First-principles data

compound & case & method & remark & result \\
\hline
Ge–O bond cleavage in Ge(OH)$_3$-OGeH$_3$ (a cluster model of GeO$_2$) by OH⁻ in aqueous solution & with 3 extra explicit water molecules and 1 M etchant, via an associative route & ωB97M-V/C-PCM//B3LYP-D4 & this method missed its lab check & Gibbs energy of the reactant complex relative to the separated reactants (25 °C) -10.2 kJ/mol; Gibbs energy of the first transition state relative to the separated reactants (Ge-O forms and H transfer, 25 °C) 13.3 kJ/mol; Gibbs energy of the intermediate relative to the separated reactants (adduct, 25 °C) -20.6 kJ/mol; Gibbs energy of the second transition state relative to the separated reactants (Ge-O breaks, 25 °C) 15.4 kJ/mol; Gibbs energy of the product complex relative to the separated reactants (25 °C) -1.6 kJ/mol \\
aqueous cleavage of the Si-O bond of Si(CH3)3-OSiH3 (a cluster model of a low-k organosilicate) by water (helped by F⁻) & direct reaction in 1 M etchant without forming an adduct, 3 extra explicit solvent waters & r2SCAN-D4/SMD//B3LYP-D4 & this method missed its lab check & Gibbs energy of the reactant complex relative to the separated reactants (25 °C) 29.9 kJ/mol; Gibbs energy of the transition state relative to the separated reactants (Si-O forms, Si-O breaks and H transfer, 25 °C) 111.7 kJ/mol; Gibbs energy of the product complex relative to the separated reactants (25 °C) 28.6 kJ/mol \\
Si-Si bond cleavage in SiH(OH)$_2$-SiH$_3$ (a cluster model of silicon) by HF in aqueous solution & with 3 extra explicit water molecules and 1 M etchant, via an associative route & r2SCAN-D4/SMD//B3LYP-D4 & this method missed its lab check & Gibbs energy of the reactant complex relative to the separated reactants (25 °C) 14.3 kJ/mol; Gibbs energy of the first transition state relative to the separated reactants (Si-F forms and H transfer, 25 °C) 46.4 kJ/mol; Gibbs energy of the intermediate relative to the separated reactants (adduct, 25 °C) 39.8 kJ/mol; Gibbs energy of the second transition state relative to the separated reactants (Si-Si breaks and 3 H transfers, 25 °C) 64.4 kJ/mol; Gibbs energy of the product complex relative to the separated reactants (25 °C) -114.2 kJ/mol \\
W–O bond cleavage in WO$_2$(OH)-OWO$_2$OH (a cluster model of WO$_3$) by HF$_2$⁻ in aqueous solution & 1 M etchant, 3 more waters treated explicitly, bond from the metal to the incoming group forms first & PBE0-D3(BJ)/SMD//B3LYP-D4 & this method missed its lab check; includes the metal's uptake of water; the metal may hold too few waters; forms with a further bridge, which can be much lower, were left out & Gibbs energy of the reactant complex relative to the separated reactants (25 °C) -37.3 kJ/mol; Gibbs energy of the first intermediate relative to the separated reactants (with the bond whole and a new group other than water on the metal, 25 °C) -49.1 kJ/mol; Gibbs energy of the second transition state relative to the separated reactants (W-F forms and H transfer, 25 °C) -34.5 kJ/mol; Gibbs energy of the second intermediate relative to the separated reactants (with the bond whole and a new group other than water on the metal, 25 °C) -75.4 kJ/mol; Gibbs energy of the product complex relative to the separated reactants (25 °C) -45.2 kJ/mol \\
the aqueous cleavage of the Si-H bond of SiH(GeH3)F-H (a cluster model of SiGe) by water & 3 further explicit waters, in pure water, associative path & PBE0-D3(BJ)/SMD//B3LYP-D4 & this method missed its lab check & Gibbs energy of the reactant complex relative to the separated reactants (25 °C) 19.5 kJ/mol; Gibbs energy of the first transition state relative to the separated reactants (Si-O forms and 2 H transfers, 25 °C) 58.6 kJ/mol; Gibbs energy of the intermediate relative to the separated reactants (adduct, 25 °C) 58.4 kJ/mol; Gibbs energy of the second transition state relative to the separated reactants (Si-H breaks and H transfer, 25 °C) 64.2 kJ/mol; Gibbs energy of the product complex relative to the separated reactants (25 °C) -58.6 kJ/mol \\
neutral aqueous hydrolysis of SiH(SiH$_3$)$_2$-H (a molecular model of silicon) at the Si–H bond & 2 additional explicit water molecules, pure water, direct pathway without an adduct & r2SCAN-D4/SMD//B3LYP-D4 & this method missed its lab check & Gibbs energy of the reactant complex relative to the separated reactants (25 °C) 25.2 kJ/mol; Gibbs energy of the transition state relative to the separated reactants (Si-O forms, Si-H breaks and 3 H transfers, 25 °C) 119.9 kJ/mol; Gibbs energy of the product complex relative to the separated reactants (25 °C) -32.0 kJ/mol \\
cleavage of the Ti-O bond in Ti(OH)$_3$-OSi(OH)$_3$ (a model cluster for Ti silicate) by aqueous HCl & 1 M pre-complexed etchant, +3 explicit H2O, new metal-ligand bond forms first & LC-ωPBE-D3(BJ)/SMD//B3LYP-D4 & this method missed its lab check; includes the metal's uptake of water; the metal may hold too few waters; forms with a further bridge, which can be much lower, were left out & Gibbs energy of the reactant complex relative to the separated reactants (25 °C) -15.6 kJ/mol; Gibbs energy of the first transition state relative to the separated reactants (Ti-Cl forms, 25 °C) -9.4 kJ/mol; Gibbs energy of the first intermediate relative to the separated reactants (with the bond whole and a new group other than water on the metal, 25 °C) -21.9 kJ/mol; Gibbs energy of the second transition state relative to the separated reactants (H transfer, 25 °C) 3.6 kJ/mol; Gibbs energy of the second intermediate relative to the separated reactants (with the bond whole and a new group other than water on the metal, 25 °C) -0.4 kJ/mol; Gibbs energy of the third transition state relative to the separated reactants (Ti-O breaks, 25 °C) 22.2 kJ/mol \\
HF-mediated Si–Ge bond scission in the SiGe model cluster Si(GeH$_3$)$_2$F-GeH$_3$ in water & with 3 extra explicit water molecules and 1 M etchant, via an associative route & LC-ωPBE-D3(BJ)/SMD//B3LYP-D4 & this method missed its lab check & Gibbs energy of the reactant complex relative to the separated reactants (25 °C) 29.6 kJ/mol; Gibbs energy of the first transition state relative to the separated reactants (Si-F forms and 2 H transfers, 25 °C) 37.2 kJ/mol; Gibbs energy of the intermediate relative to the separated reactants (adduct, 25 °C) 30.6 kJ/mol; Gibbs energy of the second transition state relative to the separated reactants (Si-Ge breaks and H transfer, 25 °C) 95.2 kJ/mol; Gibbs energy of the product complex relative to the separated reactants (25 °C) -51.1 kJ/mol \\
the aqueous oxidation of the Ge-H bond of GeH(GeH3)2-H (a cluster model of germanium) by H2O2 with NH3 & 3 further explicit waters, etchant at 1 mol/L, its parts already together, one-step oxidation & ωB97M-V/SMD//B3LYP-D4 & this method missed its lab check & Gibbs energy of the reactant complex relative to the separated reactants (25 °C) 23.3 kJ/mol; Gibbs energy of the product complex relative to the separated reactants (25 °C) -333.4 kJ/mol \\
aqueous cleavage of the In-O bond of In(OH)2(H2O)-OSn(OH)3 (a cluster model of an oxide of In, Ga, Zn or Sn, such as IGZO or ITO) by HF & 1 M etchant, 3 more waters treated explicitly, bond from the metal to the incoming group forms first & ωB97M-V/C-PCM//B3LYP-D4 & this method missed its lab check; includes the metal's uptake of water; the metal may hold too few waters; forms with a further bridge, which can be much lower, were left out & Gibbs energy of the reactant complex relative to the separated reactants (25 °C) -90.8 kJ/mol; Gibbs energy of the first transition state relative to the separated reactants (In-F forms, 25 °C) -68.1 kJ/mol; Gibbs energy of the intermediate relative to the separated reactants (with the bond whole and a new group other than water on the metal, 25 °C) -130.1 kJ/mol; Gibbs energy of the second transition state relative to the separated reactants (In-O breaks, 25 °C) -71.3 kJ/mol; Gibbs energy of the product complex relative to the separated reactants (25 °C) -77.6 kJ/mol \\
breaking of the Si-O bond in a cluster model of SiO$_2$, Si(OH)$_2$F-OSi(OH)$_3$, on reaction with F⁻ in the aqueous phase & with 3 extra explicit water molecules and 1 M etchant, via an associative route & ωB97M-V/SMD//B3LYP-D4 & this method missed its lab check & Gibbs energy of the reactant complex relative to the separated reactants (25 °C) -7.0 kJ/mol; Gibbs energy of the first transition state relative to the separated reactants (Si-F forms, 25 °C) 8.4 kJ/mol; Gibbs energy of the intermediate relative to the separated reactants (adduct, 25 °C) -13.2 kJ/mol; Gibbs energy of the second transition state relative to the separated reactants (Si-O breaks, 25 °C) 52.2 kJ/mol; Gibbs energy of the product complex relative to the separated reactants (25 °C) -1.6 kJ/mol \\
the aqueous cleavage of the Si-Si bond of Si(OH)-Si at a corner of a ten-atom cage cut from silicon and capped with H, as on a (111) face (a cluster model of silicon) by HF & 3 further explicit waters, etchant at 1 mol/L, associative path & ωB97M-V/SMD//B3LYP-D4 & this method missed its lab check & Gibbs energy of the reactant complex relative to the separated reactants (25 °C) 20.0 kJ/mol; Gibbs energy of the first intermediate relative to the separated reactants (adduct, 25 °C) 60.5 kJ/mol; Gibbs energy of the second intermediate relative to the separated reactants (with the bond broken and a new group on the center, 25 °C) 82.2 kJ/mol; Gibbs energy of the third transition state relative to the separated reactants (2 H transfers, 25 °C) 82.6 kJ/mol; Gibbs energy of the product complex relative to the separated reactants (25 °C) -68.6 kJ/mol \\
Si–F bond cleavage in SiF$_3$-F by H$_3$PO$_4$ in aqueous solution & with 3 extra explicit water molecules and 1 M etchant, via an associative route & ωB97M-V/C-PCM//B3LYP-D4 & this method missed its lab check & Gibbs energy of the reactant complex relative to the separated reactants (25 °C) 36.7 kJ/mol; Gibbs energy of the first transition state relative to the separated reactants (Si-O forms and H transfer, 25 °C) 46.0 kJ/mol; Gibbs energy of the first intermediate relative to the separated reactants (adduct, 25 °C) 0.0 kJ/mol; Gibbs energy of the second transition state relative to the separated reactants (Si-O forms, 25 °C) 12.5 kJ/mol; Gibbs energy of the second intermediate relative to the separated reactants (adduct, 25 °C) -17.5 kJ/mol; Gibbs energy of the third transition state relative to the separated reactants (Si-F breaks and H transfer, 25 °C) 38.3 kJ/mol \\
aqueous-phase Ta–O bond scission via O-attack of NH$_2$OH on the Ta$_2$O$_5$ model cluster TaO(OH)$_2$-OTaO(OH)$_2$ & 1 M etchant, 3 more waters treated explicitly, bond from the metal to the incoming group forms first & PBE0-D3(BJ)/SMD//B3LYP-D4 & this method missed its lab check; includes the metal's uptake of water; the metal may hold too few waters; forms with a further bridge, which can be much lower, were left out & Gibbs energy of the reactant complex relative to the separated reactants (25 °C) -50.8 kJ/mol; Gibbs energy of the first transition state relative to the separated reactants (Ta-O forms and H transfer, 25 °C) -31.4 kJ/mol; Gibbs energy of the first intermediate relative to the separated reactants (with the bond whole and a new group other than water on the metal, 25 °C) -67.1 kJ/mol; Gibbs energy of the second transition state relative to the separated reactants (H transfer, 25 °C) -48.3 kJ/mol; Gibbs energy of the second intermediate relative to the separated reactants (with the bond whole and a new group other than water on the metal, 25 °C) -46.8 kJ/mol; Gibbs energy of the third transition state relative to the separated reactants (Ta-O breaks, 25 °C) -21.5 kJ/mol \\
the aqueous cleavage of the Ga-O bond of [Ga(OH)3-OSi(OH)3]⁻ (a cluster model of a silicate of Ga) by H2O2 (keeping its O-O bond) & 3 further explicit waters, etchant at 1 mol/L, a path on which the metal first binds the new group & PBE0-D3(BJ)/SMD//B3LYP-D4 & this method missed its lab check; includes the metal's uptake of water; the metal may hold too few waters; forms with a further bridge, which can be much lower, were left out & Gibbs energy of the reactant complex relative to the separated reactants (25 °C) -6.3 kJ/mol; Gibbs energy of the first transition state relative to the separated reactants (Ga-O forms and H transfer, 25 °C) 50.3 kJ/mol; Gibbs energy of the first intermediate relative to the separated reactants (with the bond whole and a new group other than water on the metal, 25 °C) 0.8 kJ/mol; Gibbs energy of the second transition state relative to the separated reactants (2 H transfers, 25 °C) 57.6 kJ/mol; Gibbs energy of the second intermediate relative to the separated reactants (with the bond whole and a new group other than water on the metal, 25 °C) 36.1 kJ/mol; Gibbs energy of the third transition state relative to the separated reactants (Ga-O breaks, 25 °C) 40.6 kJ/mol \\
the aqueous cleavage of the Si-Ge bond of Si(GeH3)(OH)2-GeH3 (a cluster model of SiGe) by HF2⁻ with NH4⁺ & 3 further explicit waters, etchant at 1 mol/L, its parts already together, associative path & ωB97M-V/SMD//B3LYP-D4 & this method missed its lab check & Gibbs energy of the reactant complex relative to the separated reactants (25 °C) 16.3 kJ/mol; Gibbs energy of the first transition state relative to the separated reactants (Si-F forms, 25 °C) 42.3 kJ/mol; Gibbs energy of the first intermediate relative to the separated reactants (adduct, 25 °C) 35.7 kJ/mol; Gibbs energy of the second transition state relative to the separated reactants (Si-Ge breaks, 25 °C) 41.8 kJ/mol; Gibbs energy of the second intermediate relative to the separated reactants (with the bond broken and a new group on the center, 25 °C) 26.0 kJ/mol; Gibbs energy of the third transition state relative to the separated reactants (3 H transfers, 25 °C) 31.8 kJ/mol \\
the aqueous oxidation of the Si-H bond of SiH2F-H by HO2⁻ & 3 further explicit waters, etchant at 1 mol/L, multistep oxidation & r2SCAN-D4/SMD//B3LYP-D4 & this method missed its lab check & Gibbs energy of the reactant complex relative to the separated reactants (25 °C) 27.0 kJ/mol; Gibbs energy of the intermediate relative to the separated reactants (adduct, 25 °C) -35.3 kJ/mol; Gibbs energy of the second transition state relative to the separated reactants (H-O forms, Si-H breaks, O-O breaks and H transfer, 25 °C) -15.0 kJ/mol; Gibbs energy of the product complex relative to the separated reactants (25 °C) -461.1 kJ/mol \\
H$_2$PO$_4$⁻-induced splitting of the Si–N bond of the water-solvated silicon nitride cluster Si(NH$_2$)$_3$-NH$_2$ & with 3 extra explicit water molecules and 1 M etchant, via an associative route & r2SCAN-D4/SMD//B3LYP-D4 & this method missed its lab check & Gibbs energy of the reactant complex relative to the separated reactants (25 °C) -1.8 kJ/mol; Gibbs energy of the first transition state relative to the separated reactants (Si-O forms, 25 °C) 25.1 kJ/mol; Gibbs energy of the first intermediate relative to the separated reactants (adduct, 25 °C) -25.3 kJ/mol; Gibbs energy of the second intermediate relative to the separated reactants (adduct, 25 °C) -27.1 kJ/mol; Gibbs energy of the second transition state relative to the separated reactants (Si-N breaks, 25 °C) -17.3 kJ/mol; Gibbs energy of the product complex relative to the separated reactants (25 °C) -98.2 kJ/mol \\
the aqueous cleavage of the Si-O bond of Si(OH)3-OH by two HF & 3 further explicit waters, etchant at 1 mol/L, its parts already together, associative path & DLPNO-CCSD(T)/CBS//B3LYP-D4 plus ωB97M-V/SMD solvation & this method missed its lab check & Gibbs energy of the reactant complex relative to the separated reactants (25 °C) 32.9 kJ/mol; Gibbs energy of the first transition state relative to the separated reactants (Si-F forms and H transfer, 25 °C) 64.9 kJ/mol; Gibbs energy of the first intermediate relative to the separated reactants (adduct, 25 °C) 38.8 kJ/mol; Gibbs energy of the second transition state relative to the separated reactants (3 H transfers, 25 °C) 45.7 kJ/mol; Gibbs energy of the second intermediate relative to the separated reactants (adduct, 25 °C) 20.1 kJ/mol; Gibbs energy of the third transition state relative to the separated reactants (Si-O breaks, 25 °C) 28.7 kJ/mol \\
aqueous cleavage of the Si-O bond of Si(OSiH3)2(CH3)-OSiH3 (a cluster model of a low-k organosilicate) by water (helped by NH4⁺) & with 3 extra explicit water molecules and 1 M etchant, via an associative route & LC-ωPBE-D3(BJ)/SMD//B3LYP-D4 & this method missed its lab check & Gibbs energy of the reactant complex relative to the separated reactants (25 °C) 32.5 kJ/mol; Gibbs energy of the first transition state relative to the separated reactants (Si-O forms and 2 H transfers, 25 °C) 115.8 kJ/mol; Gibbs energy of the intermediate relative to the separated reactants (adduct, 25 °C) 102.3 kJ/mol; Gibbs energy of the product complex relative to the separated reactants (25 °C) 40.6 kJ/mol \\
solution-phase Ge–H scission by HF (germanium model cluster GeH(GeH$_3$)$_2$–H, water as solvent) & direct reaction in 1 M etchant without forming an adduct, 3 extra explicit solvent waters & LC-ωPBE-D3(BJ)/SMD//B3LYP-D4 & this method missed its lab check & Gibbs energy of the reactant complex relative to the separated reactants (25 °C) 27.1 kJ/mol; Gibbs energy of the transition state relative to the separated reactants (Ge-F forms, Ge-H breaks and 4 H transfers, 25 °C) 147.9 kJ/mol; Gibbs energy of the product complex relative to the separated reactants (25 °C) 24.0 kJ/mol \\
aqueous cleavage of the Si-O bond of Si(OH)2-O in the ring Si(OH)2O(Si(OH)2O) (a cluster model of strained SiO2) by HF & with 3 extra explicit water molecules and 1 M etchant, via an associative route & ωB97M-V/C-PCM//B3LYP-D4 & this method missed its lab check & Gibbs energy of the reactant complex relative to the separated reactants (25 °C) 10.6 kJ/mol; Gibbs energy of the first transition state relative to the separated reactants (Si-F forms and H transfer, 25 °C) 30.8 kJ/mol; Gibbs energy of the intermediate relative to the separated reactants (adduct, 25 °C) -15.0 kJ/mol; Gibbs energy of the product complex relative to the separated reactants (25 °C) -98.0 kJ/mol \\
the aqueous cleavage of the Si-O bond of Si(OH)3-OSO2OH (a cluster model of SiO2 in sulfuric acid) by water & 3 further explicit waters, in pure water, associative path & ωB97M-V/C-PCM//B3LYP-D4 & this method missed its lab check & Gibbs energy of the reactant complex relative to the separated reactants (25 °C) -21.7 kJ/mol; Gibbs energy of the first transition state relative to the separated reactants (Si-O forms, 25 °C) -4.1 kJ/mol; Gibbs energy of the intermediate relative to the separated reactants (adduct, 25 °C) -5.0 kJ/mol; Gibbs energy of the second transition state relative to the separated reactants (Si-O breaks and H transfer, 25 °C) 12.0 kJ/mol; Gibbs energy of the product complex relative to the separated reactants (25 °C) -28.2 kJ/mol \\
the aqueous cleavage of the Si-O bond of Si(OH)2F-OSi(OH)3 (a cluster model of SiO2) by water & 3 further explicit waters, in pure water, associative path & DLPNO-CCSD(T)/CBS//B3LYP-D4 plus ωB97M-V/SMD solvation & this method missed its lab check & Gibbs energy of the reactant complex relative to the separated reactants (25 °C) 5.7 kJ/mol; Gibbs energy of the first transition state relative to the separated reactants (Si-O forms, 25 °C) 41.0 kJ/mol; Gibbs energy of the first intermediate relative to the separated reactants (adduct, 25 °C) 34.6 kJ/mol; Gibbs energy of the second intermediate relative to the separated reactants (adduct, 25 °C) 61.8 kJ/mol; Gibbs energy of the third intermediate relative to the separated reactants (adduct, 25 °C) 55.4 kJ/mol; Gibbs energy of the fourth transition state relative to the separated reactants (Si-O breaks, 25 °C) 58.3 kJ/mol \\